Computed values

Formula	Space group	Case	Method	Remark	ΔE_sub [eV]
Ba₃SrNb₂O₉	P3̄m1	Sn_Nb, 1 in 4	HSE06 hybrid DFT	doubtful: it includes the strain energy of another functional's geometry	7.15
Cu₂CdSiSe₄	Pmn2₁	Ru_Cd, 1 in 4	PET-OMat-S (machine-learned potential)	-	2.77
α-SnO	P4/nmm	Ag_Sn, 1 in 16	MACE-MPA-0 (machine-learned potential)	doubtful: it includes the strain energy of another functional's geometry	2.16
D88 Ti₅Si₃	-	Hf_Ti (8-fold site), 1 in 30	vdW-DF2	doubtful: it includes the strain energy of another functional's geometry	0.67
Ge₆C	C2/m	As_Ge (site 5 of 6), 1 in 24	DFT (PBEsol)	-	0.20
AgCl	R3m	Se_Cl (site 2 of 4), 1 in 16	HSE06 hybrid DFT	doubtful: it includes the strain energy of another functional's geometry	2.50
Ti2WMoC3	P1	Ta substituting for Mo, 1 in 4	PET-OMAD-S (machine-learned potential)	-	-0.69
AgAl₃As₂Te₂	P4̄m2	Se_Te, 1 in 8	HSE06 hybrid DFT	doubtful: it includes the strain energy of another functional's geometry	-0.58